First-principles data

Cd5HgO6 (cadmium mercury oxide) (C2/m, No. 12) by optPBE-vdW (remark: doubtful) -> mean density of states in a window of roughly ±0.4 eV centred on E_F 0.290 states/eV per atom
CaPtGa intermetallic (P-6m2, No. 187), (11-20) surface, 4.3 Å thick layer by MS-PBEl -> work function Φ 3.1 eV
Co5Ga6 (Immm), (001) surface, 12.0 Å film by DFT (r2SCAN) -> mean density of states in a window of roughly ±0.2 eV centred on E_F 0.475 states/eV per atom
Ge2BiGaTe5 (R3m, No. 160), neutral vacancy on the bismuth sublattice, 36-atom cell, chemical potentials of the pure elements by DFT (r2SCAN) (remark: doubtful: it includes the strain energy of another functional's geometry) -> E_f 1.2 eV
WPd3 intermetallic (Pmmn, No. 59), (100) surface, 6.8 Å thick layer by DFT (r2SCAN) -> mean density of states in a window of roughly ±0.2 eV centred on E_F 0.859 states/eV per atom
wurtzite ZnS (P63mc), V substituting for Zn, 1 in 24 by r²SCAN+D3(BJ) -> total spin magnetic moment of the cell 3 Bohr magnetons, largest on-site spin moment 2.394 Bohr magnetons
CaMgW2O8 (calcium magnesium tungsten oxide) (I-4, No. 82) by MS2 -> mean atomic volume 12 Å³/atom
ScBiO3 (scandium bismuth oxide) (Pnma, No. 62), (100) surface, 8.8 Å thick layer by mBEEF -> calculated E_g 2.4 eV
Sr2Pt3PdAl4 intermetallic (P-4m2, No. 115), neutral aluminum-on-platinum antisite (4-fold site), 30-atom cell, chemical potentials of the pure elements by DFT (PBEsol) -> E_f 1.9 eV
Ti2Ag (P2/m) by PET-OMat-S (machine-learned potential) -> mean atomic volume 17 Å³/atom
ZrNbGa intermetallic (I4/mmm, No. 139), (100) surface, 7.6 Å thick layer by DFT (r2SCAN) -> work function Φ 3.7 eV
Cs6OTe2 (P-3, No. 147) by DFT (LDA) -> calculated largest spacing between adjacent energy levels near the Fermi level 1.480 eV, calculated occupied-unoccupied gap 1.480 eV
HgZn7S8 (Cm), neutral S vacancy (site 1 of 8), 32-atom cell by hybrid DFT (HSE06) -> calculated largest spacing between adjacent energy levels near the Fermi level 2.421 eV, calculated occupied-unoccupied gap 2.421 eV
double perovskite strontium aluminum tantalate (Fm-3m, No. 225), gadolinium substitutional on tantalum, 1 out of 4 by PBEsol+SOC -> total spin magnetic moment of the cell 4.971 Bohr magnetons, largest on-site spin moment 6.411 Bohr magnetons, magnitude of the largest atomic orbital magnetic moment 0.118 Bohr magnetons
ordered Hf0.5Zr0.5STe, neutral hafnium-on-tellurium antisite (next to 1 Hf and 2 Zr) in a sheet, cell size N_atoms = 36 by AM05 (remark: doubtful) -> work function Φ 4.5 eV
ordered MoS0.5Se0.5Te, neutral vacancy on the molybdenum sublattice (next to 1 S, 2 Se and 3 Te) in a sheet, 36-atom cell, chemical potentials of the pure elements by SevenNet-l3i5+D3(BJ) (machine-learned potential) -> E_f 2.3 eV
GdMn2Si2 (I4/mmm) by PET-OMat-S (machine-learned potential) -> mean atomic volume 16 Å³/atom
NiCoRuSi2 (Pmma) by MACE-MPA-0 (machine-learned potential) -> heat of formation -0.4 eV atom⁻¹
Y2PdSe (yttrium palladium selenide) (R-3m, No. 166), (11-20) surface, 7.9 Å thick layer by DFT (PBEsol) -> γ_surf 1.1 J/m^2
LaRhBN(001) surface (P4/nmm, No. 129), 14.9 Å thick layer by r²SCAN+SOC -> work function Φ 1.7 eV
Al3N2As (P3m1, No. 156) by r²SCAN+SOC -> mean density of states in a window of roughly ±0.4 eV centred on E_F 0.093 states/eV per atom
Zr3O (zirconium oxide), (11-20) surface slab, approximately 11 Å thick by hybrid DFT (HSE06) -> mean density of states in a window of roughly ±0.2 eV centred on E_F 0.571 states/eV per atom
CsVCl6 (cesium vanadium chloride) (C2/m, No. 12) by DFT (PBEsol) (remark: doubtful) -> harmonic mean of the directional hole effective masses 1.926 m_e
Ti2Pt3Pd3 intermetallic (P6_3/mmc, No. 194), neutral titanium-on-palladium antisite, cell size N_atoms = 48 by HISS -> mean density of states in a window of roughly ±0.4 eV centred on E_F 0.220 states/eV per atom